DFT-PBEsol run on Cd4PbTe4Se in Imm2 (remark: doubtful: the cell and its end members may not have kept one structure) finished: E_mix (ref. PbCd4Te5 and PbCd4Se5, both Imm2) = -0.509 meV atom⁻¹
PET-MAD-S 1.6+D3(BJ) (machine-learned potential) run on Cd4PbTe2Se3 in Cm (remark: doubtful: the cell and its end members may not have kept one structure) finished: E_mix (ref. PbCd4Te5 and PbCd4Se5, both Imm2) = -6.956 meV atom⁻¹